First-principles data

With rev-vdW-DF2, we obtain for O3 adsorbed on Ru(10-15) precovered with 1.2 chd per nm² (1.69 nm² cell, chd: 1,3-cyclohexadiene) (remark: this method missed its lab check on clean surfaces; includes a transfer of charge that depends on the cell, and is probably overstated; an adsorbed state may be short-lived; only a state on top of the layer, and a chemisorbed one may have been missed; it may split as it lands) a ΔE_ads (negative for stable adsorption) of -0.61 eV.